- clean copper (111) versus OH-terminated amorphous SiO2 (4.1 OH/nm²), initial uptake of isopropoxodimethylaluminium after the inhibitor acetylacetone (enol) (100 Pa; a layer with a one-molecule gap in each cell wherever it stays), precursor at 10 Pa: transition-state theory on rev-vdW-DF2//r2SCAN+rVV10 (no better than guessing on published processes) (remark: this method missed its lab check on sticking probabilities; first steps on ideal surfaces, not a film's selectivity; one patch of a glass that a learned potential made; the limits are for a further step that takes 1 s or no time; the reference surface relaxed to a lower form; the slab has a lower form; this approach missed its lab check on selectivity; uptake on Cu(111) is rough; uptake on SiO2 may be too high) lower limit of log_10[R_uptake(Cu(111))/R_uptake(SiO2)] at 250 °C -1.3, lower limit of log_10[R_uptake(Cu(111))/R_uptake(SiO2)] at 350 °C -1.9, upper limit of log10(R_Cu(111)/R_SiO2) for uptake at 250 °C -0.1, upper limit of log10(R_Cu(111)/R_SiO2) for uptake at 350 °C -0.4